[r²SCAN] SnCl2F2 (Cmce): D_calc = 3.17 g cm⁻³, E_coh per atom = 3.44 eV per atom
[r2SCAN+rVV10] PbBiO2I (P4/mmm): D_calc = 8.65 g cm⁻³, decomposition energy ΔE_d (compound minus competing phases) = -46 meV/atom, E_coh per atom = 3.81 eV per atom
[PBE] ThTaN3 (Pm-3m): D_calc = 11.29 g cm⁻³, decomposition energy ΔE_d (compound minus competing phases) = 229 meV/atom, E_coh per atom = 7.27 eV per atom
[PBE] orthorhombic NiIrB (#43): D_calc = 12.78 g cm⁻³, decomposition energy ΔE_d (compound minus competing phases) = 1 meV/atom, E_coh per atom = 6.33 eV per atom, D(E_F) = 0.65 per eV per atom